Simulation summary

[DFT (r2SCAN)] Cr (space group Im-3m) (remark: doubtful): density of states N(E) averaged over approximately E_F ± 0.2 eV = 0.616 states/eV per atom, mean magnitude of the group velocity on the Fermi surface = 5.670 10⁵ m/s, G_H = 130.8 GPa, Hill Young's modulus E_H = 340.4 GPa, C11 = 549.0 GPa, C12 = 153.3 GPa [experimental value: shear modulus 115 GPa (polycrystal, 298 K), Young's modulus 290 GPa (bcc), C11 339.8 GPa (bcc, 298 K), C12 67.8 GPa (single crystal, 293 K)]
[DFT-LDA] Ba2FeNbO6 (space group P4/mmm, No. 123), 7.5 GPa: density of states N(E) averaged over approximately E_F ± 0.2 eV = 0.272 states/eV per atom, spin polarisation near the Fermi level = -39.51 %, maximum local spin moment = 2.986 μB
[LAK] Pt2Ge (space group P63/mmc, No. 194): density of states N(E) averaged over approximately E_F ± 0.2 eV = 0.461 states/eV per atom
[DFT (PBE)] Na2NiCoAs2 (space group P-4m2, No. 115): density of states N(E) averaged over approximately E_F ± 0.2 eV = 0.666 states/eV per atom, spin polarisation near the Fermi level = -1.06 %, maximum local spin moment = 1.120 μB